First-principles data

We ran r2SCAN+rVV10 on monoclinic AgBaS₅ in C2/c, no. 15 and found that its Bader partial charge averaged over Ag sites is 0.42 e, its Bader partial charge averaged over Ba sites is 1.52 e and its Bader partial charge averaged over S sites is -0.39 e.

We ran r²SCAN on Ti3TaC2N2 in R-3m and found that its D(E_F) is 0.35 per eV per atom.